First-principles data

Within the study of a defect (r2SCAN+rVV10, against HSE06's band edges), a Cl monovacancy (VCl) in B1 common salt is found to have a defect formation energy E_f (E_F at midgap, most favorable chemical potentials) of -0.78 eV.